DFT (PBE) gives the (001) face of Hf2ZrC3 (#71) (19.8 Å film) a mean distance to the nearest neighbour of 2.287 Å, a distance between the film's outermost nuclei of 18.07 Å and a shortest distance between two atoms of 2.180 Å.